Simulation summary

When La4Y2O9 (C2/m) is calculated with DFT-PBE, the smallest first-neighbour distance of lanthanum is 2.342 Å and the maximum first-shell La–neighbour separation r_max is 2.689 Å.

When LaScSi2O7 (No. 5) is calculated with DFT-PBEsol, the smallest first-neighbour distance of lanthanum is 2.330 Å and the maximum first-shell La–neighbour separation r_max is 2.590 Å.